Calculated properties

[r2SCAN] low-density amorphous InGaZnO4 (5.24 g/cm³), O atom (bonded to 2 In and 1 Zn; 2.69 Å from the defect) at interstitial H (charge -1; as a hydroxyl; nearest metals Zn at 2.4 Å, In at 2.7 Å, Zn at 2.8 Å, In at 2.9 Å and In at 2.9 Å) (remark: not checked against measurements; a learned potential made the glass; it may ionize in a larger cell; metals trap two of the electrons, and in HSE06 such forms are almost never as stable as charge +1; without the cell's charged background, about 0.2 eV higher per unit of positive charge; with the core hole its sign may differ): O 1s XPS binding energy shift (initial-state approximation) referenced to the mean of all O sites in the defect-free film = -0.64 eV, initial-state chemical shift of the O 1s XPS binding energy from the same atom's defect-free value = -0.02 eV